Calculated properties

Q: What does r2SCAN+rVV10 give for the reaction As (adatom) + P (top layer) → As (top layer) + P (adatom) (incorporation of an adatom) on pristine GaP(110) (in-plane supercell area of 1.25 nm²) (remark: charges from the smooth valence density)?
A: The Bader charge of the As atom (as an adatom) is -0.14 e and the Bader charge of the As atom (in the top layer) is -0.55 e.

Task: estimate the DD-PBE0 on HSE06 geometries result for P on N's site next to P on N's site in wurtzite GaN (P63mc) (charge +1, spin 1/2, about Cs symmetry, nucleus: Ga with 3 N at 1.92 to 1.93 Å and 1 P at 2.23 Å, 2.23 Å from the atom with the most spin, mean of 2 alike) (remark: this charge is never the stable one; the isotropic part lacks core polarization).
Answer: isotropic ⁶⁹Ga hyperfine coupling a -26.0 MHz and axial ⁶⁹Ga hyperfine coupling b (A∥ = a + 2b) -1.20 MHz

Task: estimate the harmonic transition-state theory on r2SCAN+rVV10//rev-vdW-DF2 result for MoO₂I₂* → MoOI₂* + O* on Mo(321) precovered with 16.2 B/nm² (in-plane cell area 1.11 nm²) (remark: the same calculation in rev-vdW-DF2 missed its lab check on clean surfaces' barriers; the saddle has no imaginary mode on a rigid slab; the surface itself rearranges; the search may have missed a lower arrangement of the layer; may be too fast, as any rise to the separated fragments isn't counted).
Answer: log10 of the reaction probability per collision from the gas (300 °C) 0.0

Q: What does PBEsol at r2SCAN's lattice give for Si replacing In complexed with a vacant P site in indium monophosphide (charge +1, Cs symmetry, local vibrational mode: the 3rd highest of 5, in a phonon gap) (remark: its lab check passed, but had no case like this)?
A: The harmonic wavenumber (64-site cell, one k-point) is 183 cm-1.